First-principles data

- ordered In₀.₈Ga₀.₂Sb [#44]: LDA ΔEf -0.1 eV per atom